Calculated properties

Compound	Case	Method	Remark	Core-level Si 2p3/2 binding-energy shift (relative to Si bonded to H and 3 N in gaseous SiH(NMe2)3) [eV]
amorphous SiO2 with 4.1 OH per nm²	Si atom (in C2H8NSi; bonded to 2 H and N, and to O of the surface) of the adsorbed product of the step O-SiH(NMe2)2* → O-SiH2(NMe2)* + MeN=CH2 (earlier: SiH(NMe2)3 binds at O-H and loses NMe2 as HNMe2), coverage 0.69 per nm²	PBEsol ΔSCF on r²SCAN+rVV10 geometries	not checked against measurements; one small patch, and a learned potential made the glass; the surface is metastable, as it has a lower form; the product may have lower forms	1.42